Simulation summary

zinc-blende GaAs (F-43m, #216), As–Sn complex (As_Ga–Sn_Ga), charge 0, spin 1/2, about Cs symmetry, nucleus: Ga with 4 As at 2.45 to 2.46 Å, 8.1 Å from the atom with the most spin, mean of 2 alike | r2SCAN on HSE06 geometries | Voronoi atomic spin population ρ 0.005 electrons
rutile TiO2 (P42/mnm), Tc on Ti's site, charge +1, spin 1, about C2 symmetry, nucleus: Tc with 6 O at 1.85 to 2.04 Å, part of the defect and with the most spin | r2SCAN on HSE06 geometries | Voronoi atomic spin population ρ 1.493 electrons